Cl_O defect in amorphous InGaZnO4, charge +1, as a chloride ion, with Cl bonded to Ga at 2.33 Å, Zn at 2.41 Å, In at 2.63 Å | DFT-r2SCAN (remark: a learned potential made the glass) | highest harmonic wavenumber of the defect's atoms, with the host held 277 cm-1 | Bader charge of that Cl -0.66 e